Simulation summary

Within r²SCAN, monoclinic AlNbO4 (C2/m) is found to have a density of 4.33 g/cm3, a signed distance to the hull of all other phases (positive above) of -27 meV atom⁻¹ and a cohesive energy of the solid of 6.66 eV atom⁻¹.
CdInAsS (P3m1) was studied in r²SCAN, where its density equals 5.13 g/cm3 and its signed distance to the hull of all other phases (positive above) equals 21 meV atom⁻¹.
CsMnF4 (P-62m) was studied in r2SCAN+U, where its density equals 4.18 g/cm3.
cobalt metaborate (CoB2O4) (Imm2) was studied in r2SCAN+U, where its density equals 4.08 g/cm3 and its signed distance to the hull of all other phases (positive above) equals 39 meV atom⁻¹.
TiNbO4 (I-4m2) was studied in r²SCAN, where its density equals 4.58 g/cm3, its cohesive energy of the solid equals 6.76 eV atom⁻¹ and its density of states at the Fermi energy equals 0.439 per eV per atom.
RbV2O5 (P1) was studied in r2SCAN+U, where its density equals 3.21 g/cm3 and its signed distance to the hull of all other phases (positive above) equals 67 meV atom⁻¹.
Measurements on FeSiO3 (ferrosilite, Pbca) find a density of 3.99 g/cm³. C2/c clinoferrosilite (ferrous metasilicate) was studied in r2SCAN+U, where its density equals 4.07 g/cm3 and its signed distance to the hull of all other phases (positive above) equals -9 meV atom⁻¹.
Cs12Cu11O12 (C2) was studied in r²SCAN, where its density equals 4.56 g/cm3, its signed distance to the hull of all other phases (positive above) equals 26 meV atom⁻¹ and its cohesive energy of the solid equals 3.49 eV atom⁻¹.